DFT results

AlCu₅FeGa₃O₁₃Sc₂ (space group P3m1, no. 156) was studied in r²SCAN+U, where its B0 equals 169 GPa.
Within r²SCAN, Fe₃Pd₄Sn₄Ti₄ (space group P4̄3m, no. 215) is found to have a B0 of 140 GPa.
Within r²SCAN, Ti4MnBi2 (space group I4/mcm) is found to have a B0 of 82 GPa.
BiO₆OsTc (space group P3̄1c, no. 163) was studied in r²SCAN, where its B0 equals 148 GPa.
CFe₂MnV₃ (space group Fd3̄m, no. 227) was studied in GGA-PBEsol, where its B0 equals 277 GPa.
Within r²SCAN, Be₃Mn (space group Pmm2, no. 25) is found to have a B0 of 108 GPa.
Within r²SCAN, SrNi3B3 (space group C2/m) is found to have a B0 of 115 GPa.
Within r²SCAN, CaScIO6 (space group P-31c) is found to have a B0 of 100 GPa.